First-principles data

Formula	System	Theory	Remark	Quadrupole coupling C_Q of ⁶⁷Zn [MHz]	Field-gradient asymmetry η
a-In-Zn-O (cation ratio In:Zn = 2:1)	Zn atom (bonded to 4 O; 3.59 Å from the defect) at interstitial H (charge +1; as a hydroxyl; nearest metals Zn at 2.4 Å, Zn at 2.6 Å, In at 2.7 Å, In at 2.9 Å and In at 2.9 Å)	r²SCAN	such values missed their lab check; a learned potential made the glass	17.8	0.83
amorphous phase of In-Ga-Zn-O with 1:3:6 cation stoichiometry	Zn atom (bonded to 4 O; 3.72 Å from the defect) at an O vacancy holding one H (charge -1; as H on metal; the missing O was bonded to 1 Ga and 3 Zn; nearest metals Zn at 1.5 Å, Ga at 1.7 Å, Zn at 2.0 Å, Zn at 2.3 Å and Ga at 3.5 Å)	r²SCAN	such values missed their lab check; a learned potential made the glass; metals trap two of the electrons, and in HSE06 such forms are almost never as stable as charge +1	25.3	0.24